At the r2SCAN meta-GGA level, BiRuO4 (No. 15) shows a volume of 12.4 Å³ per atom.
According to r2SCAN+U with independent particles and r2SCAN+U's gap, NiAsO3 (No. 162) has an electronic permittivity by independent particles of 4.30, an absorption coefficient at 589 nm of 0.00 per μm and a limiting solar efficiency of a film 30 nm thick of 1.27 %.
According to r2SCAN, with independent particles, Ta4FeGa (P4/mmm) has a film's extinction coefficient k at 248 nm of 2.46 and a film's refractive index n at 248 nm of 2.47.
At the r2SCAN meta-GGA level, La6FeSn2 (No. 225) shows a ratio of the second-greatest to the greatest of the three principal plasma energies of 1, a share of sunlight that a flat surface absorbs of 45 %, a transmittance of daylight through a film 10 nm thick of 22 %, a plasmonic quality −ε1/ε2 at 633 nm of 0.00, a reflectance at 633 nm of 48 % and a contrast of the reflectance between polarisations at 633 nm of 0 points.
According to r2SCAN meta-GGA, Y2BeO4 (No. 62) (remark: without LO-TO splitting) has a top optical phonon of 1084 cm⁻¹.
At the r2SCAN meta-GGA level, Y3MgC (No. 221) shows an energy of formation of -0.30 eV per atom.
According to r2SCAN meta-GGA, HfRhSn (No. 190) has an energy of formation of -0.77 eV per atom.
According to r2SCAN+U, Ca14CuCdO16 (No. 47) has a largest atomic moment of 0.65 μB, a magnetisation of 0.00 T and a lead of parallel spins over the best other order of -4 meV per magnetic atom.
At the r2SCAN meta-GGA level, D019 Fe3Sn (P63/mmc) shows a width of the hyperbolic range of photon energy of 0.00 eV, a chroma C* of 2, a lightness L* of 77, a redness a* of -1, a yellowness b* of -1 and a least plasma energy over polarisations of 5.00 eV.
At the HSE06 hybrid DFT level, Zn2GeSiP4 (No. 82) shows a lattice thermal conductivity along a at 300 K by the Boltzmann equation in HSE06 of 30.05 W/(m K), a lattice thermal conductivity along b at 300 K by the Boltzmann equation in HSE06 of 30.05 W/(m K), a lattice thermal conductivity along c at 300 K by the Boltzmann equation in HSE06 of 30.08 W/(m K), a free path beyond which half of the heat is carried at 300 K by the Boltzmann equation in HSE06 of 627.4 nm, a mean lattice thermal conductivity with one isotope of each element at 300 K by the Boltzmann equation in HSE06 of 31.25 W/(m K) and a share of the heat-carrying phonons' scattering that is by four-phonon collisions at 300 K by the Boltzmann equation in HSE06 of 6.7 %.
At the r2SCAN meta-GGA level, the (211) surface of Zr3In (Pm-3m) shows a surface energy of 1.83 J/m².
According to r2SCAN meta-GGA, Ca4Sb2O9 (No. 165) has a shear modulus of 56 GPa and a Young's modulus of 146 GPa.
According to a photodiode's simulation (drift-diffusion, with HSE06's gap and carriers and r2SCAN+rVV10's spectrum), NaInSe2 (No. 166) has a bandwidth-efficiency product of 0.00 GHz and a quantum efficiency at 980 nm of 0.00 %.
At the Boltzmann equation in the hybrid HSE06, with Cd's mass set to 200.6 level, CdBeS2 (I-42d) (temperature: 300, mass of: Cd, mass: 200.6) shows a mean lattice thermal conductivity at 300 K by the Boltzmann equation in HSE06, with one element's mass changed of 7.85 W/(m K), a lattice thermal conductivity in its best direction at 300 K by the Boltzmann equation in HSE06, with one element's mass changed of 8.66 W/(m K), a lattice thermal conductivity in its worst direction at 300 K by the Boltzmann equation in HSE06, with one element's mass changed of 6.23 W/(m K), a ratio of the best direction's lattice thermal conductivity to the worst's at 300 K by the Boltzmann equation in HSE06, with one element's mass changed of 1.39, a mean lattice thermal conductivity with one isotope of each element at 300 K by the Boltzmann equation in HSE06, with one element's mass changed of 8.14 W/(m K) and a mean width of the phonons, as a share of their frequency, at 300 K by the Boltzmann equation in HSE06, with one element's mass changed of 1.34 %.
At the r2SCAN with the coupling to phonons level, La7Rh5 (C2/m) shows a Sommerfeld coefficient γ in r2SCAN, with any correction for spin-orbit coupling of 26.43 mJ/(mol K²).
At the G0W0 from r2SCAN (with r2SCAN's spin-orbit coupling added) level, AgAlTeS (No. 9) shows a calculated least direct gap by G0W0 with spin-orbit coupling of 2.66 eV and a calculated excess of the least direct gap over the band gap by G0W0 with spin-orbit coupling of 0.00 eV.